r2SCAN run on ScMnRh6 in Pmmm, no. 47 finished: a-axis lattice constant = 3.853 Å, unit cell dimension b = 5.445 Å, unit cell dimension c = 5.448 Å
r2SCAN+SOC run on MoPt3Cu2 (101) surface in P4/mmm, no. 123, 10.7-Å-thick slab finished: density of states within about 0.2 eV of the Fermi energy = 0.682 states/eV per atom
r2SCAN run on Pd8BiP3 in Cm finished: formation energy = -0.42 eV atom⁻¹
r2SCAN run on Ru2CoNi (11-20) surface in P-6m2, no. 187, 5.2-Å-thick slab finished: net spin moment = 0.99 μ_B/atom